Ti5Ni6Zn (Immm) / r²SCAN / mean Bader charge on titanium atoms: 1.39 e / mean Bader charge on nickel atoms: -1.13 e / mean Bader charge on zinc atoms: -0.15 e
NiMn4O8 (C2/m) / r2SCAN+U / mean Bader charge on nickel atoms: 1.33 e / mean Bader charge on manganese atoms: 1.88 e / mean Bader charge on oxygen atoms: -1.10 e
CdAs2 (cadmium diarsenide) (P41212) / r2SCAN+rVV10 / mean Bader charge on cadmium atoms: 0.54 e / mean Bader charge on arsenic atoms: -0.27 e
Y2Pd3Au3 (R32) / r²SCAN / mean Bader charge on yttrium atoms: 1.81 e / mean Bader charge on palladium atoms: -0.51 e / mean Bader charge on gold atoms: -0.69 e
Ni4PdCu7 (P-1) / r²SCAN / mean Bader charge on nickel atoms: -0.02 e / mean Bader charge on palladium atoms: -0.39 e / mean Bader charge on copper atoms: 0.07 e
K2PtCl6-type cesium hexachlorotechnetate(IV) / r2SCAN+rVV10 / mean Bader charge on cesium atoms: 0.88 e / mean Bader charge on technetium atoms: 1.72 e / mean Bader charge on chlorine atoms: -0.58 e
VCo2Zn (Fm-3m) / r²SCAN / mean Bader charge on vanadium atoms: 1.02 e / mean Bader charge on cobalt atoms: -0.50 e / mean Bader charge on zinc atoms: -0.02 e
La2InGa2 (C2/m) / r²SCAN / mean Bader charge on lanthanum atoms: 1.23 e / mean Bader charge on indium atoms: -0.48 e / mean Bader charge on gallium atoms: -0.99 e
VGe2 (vanadium digermanide) (P6222) / r²SCAN / mean Bader charge on vanadium atoms: 0.95 e / mean Bader charge on germanium atoms: -0.47 e
Rb2KAsF6 (Fm-3m) / r²SCAN / mean Bader charge on rubidium atoms: 0.92 e / mean Bader charge on potassium atoms: 0.88 e / mean Bader charge on arsenic atoms: 2.02 e / mean Bader charge on fluorine atoms: -0.79 e
TlBaBiBr6 (P-31c) / r2SCAN+rVV10 / mean Bader charge on thallium atoms: 0.72 e / mean Bader charge on barium atoms: 1.58 e / mean Bader charge on bismuth atoms: 1.53 e / mean Bader charge on bromine atoms: -0.64 e
NaYbAs2O7 (C2) / r²SCAN / mean Bader charge on sodium atoms: 0.90 e / mean Bader charge on ytterbium atoms: 2.26 e / mean Bader charge on arsenic atoms: 2.87 e / mean Bader charge on oxygen atoms: -1.27 e
PaAt4 (C2/m) / r2SCAN+rVV10 / mean Bader charge on protactinium atoms: 1.95 e / mean Bader charge on astatine atoms: -0.49 e
Ta2NbMo (F-43m) / r²SCAN / mean Bader charge on tantalum atoms: 0.07 e / mean Bader charge on niobium atoms: 0.43 e / mean Bader charge on molybdenum atoms: -0.57 e
YNiRhGa2 (I-4m2) / r²SCAN / mean Bader charge on yttrium atoms: 1.76 e / mean Bader charge on nickel atoms: -0.40 e / mean Bader charge on rhodium atoms: -0.96 e / mean Bader charge on gallium atoms: -0.20 e
ordered MgTe0.75Se0.25 (P-4m2) / r2SCAN+rVV10 / mean Bader charge on magnesium atoms: 1.62 e / mean Bader charge on tellurium atoms: -1.60 e / mean Bader charge on selenium atoms: -1.66 e
Ba3LaNb3O12 (R3m) / r²SCAN / mean Bader charge on barium atoms: 1.59 e / mean Bader charge on lanthanum atoms: 2.22 e / mean Bader charge on niobium atoms: 2.80 e / mean Bader charge on oxygen atoms: -1.28 e
Na5YbTaP4 (Cc) / r²SCAN / mean Bader charge on sodium atoms: 0.82 e / mean Bader charge on ytterbium atoms: 1.44 e / mean Bader charge on tantalum atoms: 1.46 e / mean Bader charge on phosphorus atoms: -1.75 e
BaAgB3S6 (Cc) / r²SCAN / mean Bader charge on silver atoms: 0.46 e / mean Bader charge on barium atoms: 1.55 e / mean Bader charge on boron atoms: 1.77 e / mean Bader charge on sulfur atoms: -1.22 e
V4Ir5Al (P4/mmm) / r²SCAN / mean Bader charge on vanadium atoms: 1.23 e / mean Bader charge on iridium atoms: -1.43 e / mean Bader charge on aluminum atoms: 2.24 e
La4SiTe3 (P2/c) / r2SCAN+rVV10 / mean Bader charge on lanthanum atoms: 1.53 e / mean Bader charge on silicon atoms: -1.99 e / mean Bader charge on tellurium atoms: -1.38 e
RhGaGe (F-43m) / r²SCAN / mean Bader charge on rhodium atoms: -0.88 e / mean Bader charge on gallium atoms: 0.60 e / mean Bader charge on germanium atoms: 0.28 e
C6H11Cl13N2Zn6 (C2) / r2SCAN+rVV10 / mean Bader charge on nitrogen atoms: -1.33 e / mean Bader charge on hydrogen atoms: 0.09 e / mean Bader charge on zinc atoms: 1.18 e / mean Bader charge on carbon atoms: 0.43 e / mean Bader charge on chlorine atoms: -0.61 e
Co2FeRhSe6 (R3) / r²SCAN / mean Bader charge on cobalt atoms: 0.59 e / mean Bader charge on iron atoms: 0.78 e / mean Bader charge on rhodium atoms: 0.32 e / mean Bader charge on selenium atoms: -0.38 e
Hf2WAu (P4/mmm) / r²SCAN / mean Bader charge on hafnium atoms: 1.39 e / mean Bader charge on tungsten atoms: -1.29 e / mean Bader charge on gold atoms: -1.49 e
Cs2LiVCl6 (P-3m1) / r2SCAN+U+rVV10 / mean Bader charge on cesium atoms: 0.88 e / mean Bader charge on lithium atoms: 0.90 e / mean Bader charge on vanadium atoms: 1.77 e / mean Bader charge on chlorine atoms: -0.74 e
Sm2NBr2Cl (C2/m) / r2SCAN+rVV10 / mean Bader charge on samarium atoms: 1.96 e / mean Bader charge on nitrogen atoms: -1.76 e / mean Bader charge on bromine atoms: -0.70 e / mean Bader charge on chlorine atoms: -0.77 e
W3PdB3 (Cmcm) / r²SCAN / mean Bader charge on tungsten atoms: 0.88 e / mean Bader charge on palladium atoms: -0.62 e / mean Bader charge on boron atoms: -0.67 e
skutterudite iridium triantimonide / r²SCAN / mean Bader charge on iridium atoms: -0.86 e / mean Bader charge on antimony atoms: 0.29 e
AuAl (P21/m) / r²SCAN / mean Bader charge on gold atoms: -1.87 e / mean Bader charge on aluminum atoms: 1.87 e
C16H12F3NO4S (P-1) / r2SCAN+rVV10 / mean Bader charge on carbon atoms: 0.28 e / mean Bader charge on hydrogen atoms: 0.08 e / mean Bader charge on oxygen atoms: -1.27 e / mean Bader charge on nitrogen atoms: -1.33 e / mean Bader charge on sulfur atoms: 3.00 e / mean Bader charge on fluorine atoms: -0.68 e
TiPt9Zn2 (P4/mmm) / r²SCAN / mean Bader charge on titanium atoms: 1.70 e / mean Bader charge on platinum atoms: -0.36 e / mean Bader charge on zinc atoms: 0.78 e